InPO<sub>4</sub> (space group #141) by r2SCAN meta-GGA → hole effective mass (harmonic mean over directions) 4.691 m_0
ordered Hf<sub>0.5</sub>Zr<sub>0.5</sub>GeO<sub>4</sub> (space group #12) by DFT (PBE) → hole effective mass (harmonic mean over directions) 1.758 m_0
ordered Ge<sub>2.5</sub>Sn<sub>0.5</sub>N<sub>4</sub> (space group #6), -1% biaxial strain parallel to (100) by DFT (PBEsol) (remark: doubtful) → hole effective mass (harmonic mean over directions) 3.479 m_0
RbPb2PBr2 (space group P-6m2) by DFT (PBE) (remark: doubtful: the gap is so narrow that the bands may be inverted) → hole effective mass (harmonic mean over directions) 0.457 m_0
AuNa<sub>5</sub>O<sub>2</sub>S (space group #123), -2.4% equibiaxial strain in (001), other strain components zero by DFT (PBE) → hole effective mass (harmonic mean over directions) 1.460 m_0, energy relative to the unstrained structure 6.522 meV atom⁻¹, avg. in-plane stress (+ = tension) -2.148 GPa
chalcopyrite-type LiPN<sub>2</sub> by optB88-vdW → hole effective mass (harmonic mean over directions) 1.272 m_0
HfCdO<sub>3</sub> (space group #12) by DFT (PBEsol) → hole effective mass (harmonic mean over directions) 1.465 m_0
ordered Hg<sub>0.5</sub>Zn<sub>0.5</sub>S<sub>0.75</sub>Se<sub>0.25</sub> (space group #156) by r2SCAN meta-GGA → hole effective mass (harmonic mean over directions) 0.239 m_0